Calculated properties

bare silicon (001) surface with a 2×1 reconstruction, band of the symmetric Si-H stretch of SiH3 bonded to Sn (one mode per cell) at the reacting site after the step SiH4(g) → SiH3* + H* (at the two atoms of one dimer (bare Si and bare Sn)), cell covering 2.4 square nanometres / r²SCAN+rVV10 (remark: not checked against measurements; the product may have lower forms) / infrared intensity per cell for polarization perpendicular to the surface: 7.2 km/mol
hydroxylated (101) face of α-cristobalite SiO2 with 4.9 OH nm⁻² present as single silanols, band of the Hf-O stretch of OH bonded to Hf and O (mixed with the skeletal bend at O bonded to Hf and O; one mode per cell) at the reacting site after the step O-HfCl3* + H2O2 → O-HfCl2(OOH)* + HCl (earlier: HfCl4 binds at O-H and loses Cl as HCl), cell covering 1.6 square nanometres / PBEsol (remark: not checked against measurements; the product may have lower forms; less sure, as it couples to atoms that were held; rough, from few k-points) / per-cell infrared absorption intensity summed over x and y in the surface plane: 49 km/mol